Calculated properties

Q: What does r²SCAN give for non-crystalline Se54Sb46 (remark: a learned potential made the glass)?
A: The static relative permittivity is 28.364.

Task: estimate the r²SCAN result for non-crystalline Sb40Se33Te27 (remark: a learned potential made the glass).
Answer: static relative permittivity 39.222

Task: estimate the r²SCAN result for non-crystalline Te40Si34Ge26 (remark: a learned potential made the glass).
Answer: static relative permittivity 17.605

Task: estimate the r²SCAN result for amorphous Sb34Ge17Se49 (remark: a learned potential made the glass).
Answer: static relative permittivity 23.709

Q: What does r²SCAN give for non-crystalline TiO2-SiO2-GeO2 (molar ratio 38:34:28) (remark: a learned potential made the glass)?
A: The static relative permittivity is 7.969.

Q: What does r²SCAN give for amorphous Al47La28Zr19Hf6 oxynitride with 39% N (remark: a learned potential made the glass)?
A: The static relative permittivity is 18.792.

Task: estimate the r²SCAN result for non-crystalline HfO2–Y2O3–Ta2O5–ZrO2 (50.3 mol% HfO2, 14.8 mol% Y2O3, 14.2 mol% Ta2O5, 20.6 mol% ZrO2) (remark: a learned potential made the glass).
Answer: static relative permittivity 20.350

Task: estimate the r²SCAN result for amorphous Sn61Ga18In12Zn9 oxide (remark: a learned potential made the glass).
Answer: static relative permittivity 14.122